Simulation summary

- hexagonal Al₂Cu₃Sr (P6/mmm): SevenNet-0 (machine-learned potential) V/N 17.4 Å³/atom
- triclinic C₅H₅NTe₃ (P-1), biaxially strained by +2.4% in the (001) plane: rVV10 V/N 15.5 Å³/atom
- LiCa2AgCl6 (R3), at 1.5 GPa: HSEsol strong-absorption onset (α = 10 μm⁻¹) 6.413 eV, reflectivity R(λ = 589 nm) 7.642 %, refractive index at 589 nm 1.764, extinction coefficient at 589 nm 0.000, refractive index at 193 nm 2.316, extinction coefficient at 193 nm 0.152
- monoclinic Al₂Pt₃Cu₃Ni₂ (Pm): EAM (force field) (remark: doubtful: it relaxed to a cell whose proportions differ from the given one's by over 8%) K_0 149 GPa